crystal  symmetry  case  theory  γ_surf [J/m^2]
Li2CaAg2P2  R-3m, #166  (10-11) surface plane, slab thickness = 10.9 Å  r2SCAN  1.00